Calculated properties

* layer of atomic H on the Mo(110) surface, 10.7 H atoms/nm²: BEEF-vdW on rescaled rev-vdW-DF2 geometries (remark: the same calculation in rev-vdW-DF2 missed its lab check on pure metals) mean adsorption energy per H atom (H taken from gaseous ½ H2, negative if exothermic) -0.55 eV